Calculated properties

crystal; symmetry; case; functional; remark; ¹⁷⁷Hf isotropic hyperfine parameter a_iso [MHz]; axial hyperfine constant b of hafnium-177 with A∥ = a + 2b [MHz]
HfO2; Pca2_1, no. 29; defect pair of substitutional N on the O site and a vacancy on the O sublattice, charge 0, spin 1/2, on the O site with 3 Hf at a mean 2.10 Å and the O site with 4 Hf at a mean 2.18 Å, about C1 symmetry, nucleus: Hf with 6 O at 2.10 to 2.21 Å, with the most spin; DD-PBE0 on HSE06 geometries; "hardly checked against measurements for such a metal; the electron may be partly the host's own; the orbital term is left out, and may be large; the isotropic part lacks core polarization"; 238; 15.1